Simulation summary

alpha-Al2O3 [No. 167], Y_Al–Zn_Al complex, +2 charge state, S = 3/2, symmetry close to C1
functional: PBEsol on HSE06 geometries
remark: the ground state is unsure
sum of Al atomic spin populations: -0.03 electrons
sum of O atomic spin populations: 2.94 electrons
sum of Y atomic spin populations: 0.02 electrons
sum of Zn atomic spin populations: 0.07 electrons

wurtzite AlN, Ca_Al–Ca_Al complex, +1 charge state, S = 3/2, symmetry close to C1
functional: DFT-HSE06
remark: the ground state is unsure
sum of Al atomic spin populations: -0.01 electrons
sum of Ca atomic spin populations: 0.15 electrons
sum of N atomic spin populations: 2.86 electrons